| crystal | space group | functional | result |
|---|---|---|---|
| orthorhombic Ba2IrPtAl4 | Amm2 | r2SCAN meta-GGA | barium 5d density of states at the Fermi energy per eV per barium atom 0.63; iridium 5d density of states at the Fermi energy per eV per iridium atom 0.46; platinum 5d density of states at the Fermi energy per eV per platinum atom 0.21; aluminum 3p density of states at the Fermi energy per eV per aluminum atom 0.51 |
| monoclinic CaLaBr4 | C2/c | r2SCAN+rVV10 | magnitude of the La quadrupole coupling constant 39.4 MHz; max. NQR freq. (La) 8.05 MHz |
| tetragonal ZrNi2Pt | I-4m2 | r2SCAN meta-GGA | DOS at the Fermi level 0.49 per eV per atom |
| rhombohedral Ti2V3Co | R-3m | r2SCAN meta-GGA | E_form -0.1 eV atom⁻¹ |